With DFT-PBEsol, we obtain for a (100)-oriented TiO₂/SnO₂ superlattice in the rutile structure (1 and 3 cation planes in turn, stress-free) (remark: not checked against measurements) an energy relative to 0.25 rutile TiO2 + 0.75 rutile SnO2 of 43.1 meV per formula unit.